Simulation summary

At the OFR2 level, Sn<sub>Ga</sub> in Sc<sub>2</sub>Ir<sub>3</sub>Ga (P-3m1, #164) (1 in every 6 substituted) shows a near-Fermi-level density of states (DOS, window half-width ≈ 0.4 eV) of 0.417 states/eV per atom.
According to r²SCAN+SOC, Ba<sub>2</sub>Pt<sub>2</sub>Al<sub>3</sub> (C2/m, #12) has a near-Fermi-level density of states (DOS, window half-width ≈ 0.4 eV) of 0.510 states/eV per atom.
At the PBEsol level, NiGaSn (F-43m, #216) shows a near-Fermi-level density of states (DOS, window half-width ≈ 0.4 eV) of 0.355 states/eV per atom.
At the LDA level, Pb substituting for Ge in Cu2GeS3 (Imm2) (1 in 5) shows a near-Fermi-level density of states (DOS, window half-width ≈ 0.4 eV) of 0.260 states/eV per atom.
According to LDA, neutral V<sub>Y</sub> in YIn<sub>3</sub>N<sub>4</sub> (Pm-3m, #221) (supercell size: 32 atoms) (remark: doubtful: the average over energy may be far from the value at the Fermi level itself, and can even change the other way) has a near-Fermi-level density of states (DOS, window half-width ≈ 0.4 eV) of 0.569 states/eV per atom.
According to r²SCAN, Se<sub>O</sub> (site 1 of 3) in gamma-trititanium pentoxide (C2/c, #15) (1 in every 20 substituted) (remark: doubtful: the average over energy may be far from the value at the Fermi level itself, and can even change the other way) has a near-Fermi-level density of states (DOS, window half-width ≈ 0.4 eV) of 0.652 states/eV per atom.
At the r²SCAN level, Zr substituting for Fe in Fe3Ge (Pm-3m) (4.17% Zr) shows a near-Fermi-level density of states (DOS, window half-width ≈ 0.4 eV) of 0.461 states/eV per atom, a spin polarization ratio near the Fermi energy of -12.63 %, a total spin moment m<sub>s</sub> of the cell of 59.08 μB and a largest local spin magnetic moment μ<sub>spin</sub> of 2.818 μB.
According to r²SCAN, Ag<sub>Cu</sub> (site 2 of 4) in ζ-Cu<sub>10</sub>Sn<sub>3</sub> (P6<sub>3</sub>/m, #176) (1 in every 20 substituted) has a near-Fermi-level density of states (DOS, window half-width ≈ 0.4 eV) of 0.215 states/eV per atom.
At the PBEsol level, neutral O<sub>i</sub> in LaIrSbO<sub>6</sub> (P312, #149) (supercell size: 27 atoms) shows a near-Fermi-level density of states (DOS, window half-width ≈ 0.4 eV) of 0.430 states/eV per atom, a spin polarization ratio near the Fermi energy of -35.08 %, a total spin moment m<sub>s</sub> of the cell of 2.99 μB and a largest local spin magnetic moment μ<sub>spin</sub> of 0.508 μB.
At the vdW-DF-cx level, O<sub>N</sub> in BaPdN (P4<sub>2</sub>/mmc, #131) (1 in every 8 substituted) shows a near-Fermi-level density of states (DOS, window half-width ≈ 0.4 eV) of 0.476 states/eV per atom.
According to PBEsol, Mo<sub>3</sub>ScCo<sub>8</sub> (P1, #1) (pair in the close arrangement) has a near-Fermi-level density of states (DOS, window half-width ≈ 0.4 eV) of 1.064 states/eV per atom, a spin polarization ratio near the Fermi energy of 0.01 %, a total spin moment m<sub>s</sub> of the cell of 0.962 μB and a largest local spin magnetic moment μ<sub>spin</sub> of 0.156 μB.
At the HSE06 level, neutral V<sub>Se</sub> (4-fold site) in Sn<sub>3</sub>TeSe<sub>3</sub> (P2<sub>1</sub>/m, #11) (supercell size: 28 atoms) shows a near-Fermi-level density of states (DOS, window half-width ≈ 0.4 eV) of 0.263 states/eV per atom.
According to rev-vdW-DF2, Nb substituting for Zr in rock-salt ZrC (Fm-3m) (1 in 16) has a near-Fermi-level density of states (DOS, window half-width ≈ 0.4 eV) of 0.176 states/eV per atom.
At the PBEsol level, In<sub>Ge</sub> in ordered W<sub>0.6</sub>Mo<sub>0.4</sub>Ge<sub>0.4</sub>Si<sub>1.6</sub> (C2/m, #12) (1 in every 6 substituted) shows a near-Fermi-level density of states (DOS, window half-width ≈ 0.4 eV) of 0.186 states/eV per atom.
According to r²SCAN+rVV10, CaRu<sub>6</sub>P<sub>4</sub> (P-6m2, #187) has a near-Fermi-level density of states (DOS, window half-width ≈ 0.4 eV) of 0.521 states/eV per atom.
At the LDA (VWN) level, TiRh (P4/mmm, #123) shows a near-Fermi-level density of states (DOS, window half-width ≈ 0.4 eV) of 1.183 states/eV per atom.